Simulation summary

| Compound | Symmetry | System | Method | Remark | Surface energy [J/m²] |
|---|---|---|---|---|---|
| Ba5Bi2O2 | P4/mmm, no. 123 | (112) surface plane | r²SCAN | - | 0.47 |
| GaS2 | P-1, no. 2 | (11-1) surface plane | r2SCAN+D4 | - | 0.32 |
| Sr2Cd6In | P-3m1, no. 164 | (10-10) surface plane | r²SCAN | - | 0.57 |
| Rb2NdP5O15 | Cc, no. 9 | (11-1) surface plane | r²SCAN | - | 0.60 |
| SrCaTi2O6 | Cmcm, no. 63 | (001) surface plane | r2SCAN+rVV10 | - | 1.42 |
| TiMoAs2 | P-3m1, no. 164 | (20-21) surface plane | r²SCAN | - | 1.43 |
| MgTi4N2 | Cmcm, no. 63 | (130) surface plane | r²SCAN | - | 1.67 |
| CuMg2AlSe4 | I-42m, no. 121 | (101) surface plane | r²SCAN | - | 0.54 |
| Nb3SiN | Cmcm, no. 63 | (130) surface plane | r²SCAN | - | 1.61 |
| NaPb2BiO6 | R3, no. 146 | (01-15) surface plane | r²SCAN | may be polar | 0.67 |
| In5Te | P-1, no. 2 | (101) surface plane | r2SCAN+rVV10 | - | 0.47 |
| Nb4NiGe | P4/mcc, no. 124 | (001) surface plane, nonmagnetic calculation | r²SCAN | - | 2.52 |
| BaGdCl5 | C2/c, no. 15 | (111) surface plane | r²SCAN | - | 0.24 |
| LaBi3Ni4O12 | P1, no. 1 | (001) surface plane | r2SCAN+U | may be polar | 0.94 |
| Co8Pt3 | C2/m, no. 12 | (31-2) surface plane | r²SCAN | - | 1.93 |
| PtAu2Sn4 | C2/m, no. 12 | (100) surface plane | r2SCAN+rVV10 | - | 1.08 |